Calculated properties

We ran r2SCAN+rVV10 on Ba6SeS5 in C2/m (300 K) and found that its frequency below which phonons contribute 50% of κL in 100 nm grains is 55 1/cm and its frequency below which phonons contribute 90% of κL in 100 nm grains is 101 1/cm.

We ran r2SCAN+rVV10 on Li2TeO3 in C2/c (600 K) and found that its frequency below which phonons contribute 50% of κL in 100 nm grains is 66 1/cm and its frequency below which phonons contribute 90% of κL in 100 nm grains is 297 1/cm.